DFT results

Task: estimate the r²SCAN+rVV10 with HSE06 band edges result for F-43m LiZnN(110) on F-43m BeS(110).
Answer: valence offset (film less substrate) 0.469 eV and conduction offset (film less substrate) -1.71 eV

Task: estimate the r²SCAN+rVV10 result for a barium chloride (100)/lead selenide (100) stack.
Answer: work of separation 0.347 J/m², shortest distance across 2.93 Å and interface dipole 0.0383 eV